Relaxed structures from a DFT study of the aqueous cleavage of the Si-O bond of Si(CH2OH)(OH)2-OSiH3 (a cluster model of a low-k film or a silane's monolayer) by water; 3 further explicit waters

They can include metastable forms and fragments. Learned potentials proposed many of the starting structures.

The reactants' complex (1 C, 16 H, 8 O and 2 Si atoms, singlet), relaxed in B3LYP-D4 in a continuum of water:
27
pbc="F F F"
O 0.738 -2.013 0.148
C 0.767 -1.211 1.343
Si 0.037 0.509 1.16
O 0.891 1.435 0.108
O -1.551 0.463 0.753
O 0.144 1.206 2.631
Si 0.14 2.588 3.525
O 2.17 -1.044 -1.954
O -2.073 -0.216 -1.833
O -1.546 -2.736 -1.099
O 0.304 0.909 -2.503
H 1.312 -1.619 -0.556
H 1.801 -1.141 1.73
H 0.19 -1.758 2.107
H 0.713 1.34 -0.859
H -1.807 0.27 -0.184
H 0.154 2.206 4.955
H 1.344 3.396 3.212
H -1.076 3.386 3.233
H 1.575 -0.321 -2.26
H -0.611 0.543 -2.419
H -1.966 -1.196 -1.69
H -1.274 -3.37 -1.779
H -0.712 -2.503 -0.611
H -2.944 -0.085 -2.237
H 2.996 -0.602 -1.706
H 0.281 1.566 -3.215

The products' complex (1 C, 16 H, 8 O and 2 Si atoms, singlet), relaxed in B3LYP-D4 in a continuum of water:
27
pbc="F F F"
O 2.255 -0.468 -0.246
C 2.442 0.956 -0.135
Si 0.849 1.951 -0.153
O -0.13 1.574 1.11
O 0.038 1.801 -1.573
O -1.503 -0.831 1.036
Si -2.865 -1.128 1.94
O 1.338 3.51 0.014
O -1.403 -0.505 -1.687
O 1.086 -1.346 -2.538
O 0.809 -1.933 1.472
H 1.873 -0.709 -1.127
H 3.123 1.312 -0.929
H 2.962 1.135 0.82
H -0.682 0.759 1.072
H -0.553 1.017 -1.691
H -3.251 -2.558 1.852
H -3.934 -0.277 1.371
H -2.635 -0.774 3.363
H 0.673 4.216 0.023
H 0.151 -1.112 -2.337
H -0.64 -1.32 1.248
H -1.545 -0.693 -0.728
H 1.307 -0.835 -3.332
H -2.265 -0.604 -2.119
H 1.115 -1.779 2.379
H 1.386 -1.36 0.895

An intermediate (1 C, 16 H, 8 O and 2 Si atoms, singlet), relaxed in B3LYP-D4 in a continuum of water:
27
pbc="F F F"
O -1.631 0.918 1.01
C -1.254 0.659 -0.363
Si 0.631 0.618 -0.645
O 1.502 -0.673 0.093
O 1.493 1.775 -1.524
O 0.882 1.61 0.831
Si 1.712 2.97 1.17
O 0.354 -0.396 -2.094
O -0.892 -2.713 -1.821
O -0.035 -2.688 0.576
O -1.727 -1.533 2.109
H -0.847 1.361 1.397
H -1.7 1.431 -1.018
H -1.712 -0.298 -0.653
H 1.893 -0.396 0.936
H 1.538 1.605 -2.475
H 1.553 3.259 2.622
H 1.21 4.155 0.423
H 3.168 2.835 0.893
H 1.151 -0.608 -2.603
H -1.849 -2.585 -1.914
H -0.477 -1.814 -2.003
H -0.469 -2.81 -0.354
H 0.644 -1.934 0.42
H -0.752 -2.28 1.198
H -2.632 -1.871 2.029
H -1.756 -0.598 1.759
